DFT results

1. Mg(0001) (P6_3/mmc)/BAs(110) (F-43m) interface: r2SCAN+rVV10 with HSE06 band edges (remark: this method failed a lab check: a barrier's change between two metals on one substrate) electron barrier 1.27 eV, hole barrier 0.487 eV